At the PET-MAD-S 1.6 (machine-learned potential) level, an aluminum atom occupying a gallium lattice site in Hf₂Mn₃Ga (P6₃/mmc, #194) (1 in 6) shows a ΔE_sub of 0.00 eV.

At the r²SCAN+SOC level, an arsenic atom occupying a sulfur lattice site (site 4 of 4) in TaWS₄ (R3m, #160) (1 in 16) (remark: doubtful: it includes the strain energy of another functional's geometry) shows a ΔE_sub of 2.36 eV.